DFT results

Ca3Ga2Ge4O14 (C2)
functional: r2SCAN meta-GGA
B/G: 2.73
vl: 6.18 km/s
transverse speed of sound: 3.07 km/s
mean sound speed: 3.45 km/s
ΘD: 445 K
minimum lattice thermal conductivity: 1.3 W m⁻¹ K⁻¹